Computed values

| Compound | Symmetry | Functional | Volume [Å^3/atom] |
|---|---|---|---|
| Sc7Rh2Se2 | Imm2, No. 44 | r2SCAN meta-GGA | 20 |
| Ti3SnO8 | P2, No. 3 | r2SCAN+rVV10 | 11 |
| RbInTe2 | I4/mcm, No. 140 | r2SCAN+rVV10 | 36 |
| β-Sr2SiO4 | P21/c, No. 14 | HSE06 hybrid DFT | 14 |
| Li2HfN2 | P-3m1 | r2SCAN meta-GGA | 10 |
| Ti2PTe2 | R-3m, No. 166 | r2SCAN+rVV10 | 22 |
| Fe4AlSi3 | P4/mmm, No. 123 | r2SCAN meta-GGA | 10 |
| Cu2CdSiTe4 | Pmn21, No. 31 | r2SCAN+rVV10 | 28 |
| MgMnTiO4 | P4322, No. 95 | r2SCAN+U | 11 |
| Hg2CdTe3 | Cc | HSE06+D3 | 33 |
| defect chalcopyrite CdIn2Se4 | I-4, No. 82 | r2SCAN+rVV10 | 29 |
| CaAu3Ge | P4/nmm, No. 129 | r2SCAN+rVV10 | 21 |